Simulation summary

* YRu2GeSi (space group I4mm, no. 107): r2SCAN B_0 153 GPa
* Hf4Zn2In5 (space group P2/m, no. 10): r2SCAN B_0 103 GPa
* CsSbBrF3 (space group P-1, no. 2): r2SCAN B_0 15 GPa
* Cs3Cr2Br9 (space group P63/mmc, no. 194): r2SCAN+U+rVV10 B_0 15 GPa